First-principles data

When Sr2H2BrI in P4mm, No. 99 is calculated with DFT-r2SCAN, the direction-averaged hole mass m_h (harmonic mean) is 0.700 m_0.
When zinc-blende GaN in F-43m (+4.5% shear strain between [110] and [001]) is calculated with DFT-r2SCAN, the lowest zone-centre optic mode frequency (negative when imaginary) is 530.7 cm-1, the direction-averaged optical dielectric constant is 5.534 and the direction-averaged n(0) is 2.353. Experimentally, unstrained GaN (zinc blende, F-43m) has an electronic permittivity of 5.35 (single crystal, 300 K). Experimentally, unstrained GaN (zincblende, F-43m) has a refractive index of 2.25 (at 1550 nm).